{"compound": "rutile-type zirconium oxide", "system": "(100) slab, 12.3 Å slab", "measured": "ZrO2 (monoclinic, P21/c): mean surface energy 3.4 J/m² (surface enthalpy, anhydrous surface, averaged over facets, calorimetry on nanoparticles)", "method": "rigid-ion Morse (force field)", "surface energy [J/m²]": 2.5}
{"compound": "tetragonal LaNi2SiGe", "space_group": "I4mm", "system": "(110) slab, 6.2 Å slab", "method": "DFT (PBEsol)", "surface energy [J/m²]": 1.6}
{"compound": "chalcopyrite AGS", "space_group": "I-42d", "system": "(110) slab, 6.0 Å slab", "method": "PET-OMAD-S (machine-learned potential)", "surface energy [J/m²]": 0.4}
{"compound": "zinc-blende cadmium(II) sulfide", "space_group": "F-43m", "system": "(110) slab, 18.5 Å slab", "method": "r2SCAN meta-GGA", "surface energy [J/m²]": 0.5}